1. TaNi5 (P-62m, no. 189), -4.5% uniaxial strain along [0001]: optB86b-vdW (remark: doubtful: the average over energy may be far from the value at the Fermi level itself, and can even change the other way) DOS near E_F (about ±0.2 eV) 0.737 states/eV per atom
2. Au3Sn4 (C2/m, no. 12): r2SCAN meta-GGA DOS near E_F (about ±0.2 eV) 0.362 states/eV per atom, shear modulus (VRH average) 14.20 GPa, E_Hill 40.20 GPa, polycrystalline Poisson's ratio ν (Hill average) 0.415, longitudinal sound speed in the polycrystalline material 3.053 km s⁻¹, polycrystalline shear wave velocity 1.161 km s⁻¹
3. Ge3C (R-3m, no. 166): mTASK DOS near E_F (about ±0.2 eV) 0.042 states/eV per atom
4. ReFe2In (Fm-3m), on the lattice of MnFe2In: DFT-LDA DOS near E_F (about ±0.2 eV) 1.050 states/eV per atom, ⟨v_F⟩ 2.046 10⁵ m/s, spin polarization near E_F 66.54 %, largest atomic spin magnetic moment 0.841 μB
5. LaMo2Sn2C (P4/mmm): r2SCAN+SOC DOS near E_F (about ±0.2 eV) 0.565 states/eV per atom
6. La2PtCu (Amm2, no. 38), -3.6% biaxial strain in the (100) plane: mBEEF DOS near E_F (about ±0.2 eV) 0.825 states/eV per atom, ⟨v_F⟩ 4.265 10⁵ m/s
7. TaAs (R3m): DFT-LDA DOS near E_F (about ±0.2 eV) 0.463 states/eV per atom, ⟨v_F⟩ 3.061 10⁵ m/s
8. PtGeSi (F-43m, no. 216): HSEsol DOS near E_F (about ±0.2 eV) 0.311 states/eV per atom, ⟨v_F⟩ 11.03 10⁵ m/s
9. SrAg2PbS4 (I-42m, no. 121), +0.75% uniaxial strain along [100]: r2SCAN+SOC DOS near E_F (about ±0.2 eV) 0.557 states/eV per atom
10. Hf2CN (Pmmn): r2SCAN+SOC DOS near E_F (about ±0.2 eV) 0.184 states/eV per atom
11. Pt2NiZn (Cmmm, no. 65): rSCAN DOS near E_F (about ±0.2 eV) 0.899 states/eV per atom, ⟨v_F⟩ 3.611 10⁵ m/s
12. MgYZn2Hg (I-4m2, no. 119): r2SCAN-L DOS near E_F (about ±0.2 eV) 0.567 states/eV per atom
13. ordered Ni2Ge0.5Si0.5 (P4/mmm, no. 123): DFT-LDA (remark: doubtful) DOS near E_F (about ±0.2 eV) 0.400 states/eV per atom
14. ReSeTe (Pm, no. 6): DFT-LDA DOS near E_F (about ±0.2 eV) 0.272 states/eV per atom
15. BaCaZn2Ge2 (P-3m1, no. 164): r2SCAN meta-GGA DOS near E_F (about ±0.2 eV) 0.165 states/eV per atom
16. TaTi2Ru (P4/mmm): WC+SOC DOS near E_F (about ±0.2 eV) 0.887 states/eV per atom, ⟨v_F⟩ 3.717 10⁵ m/s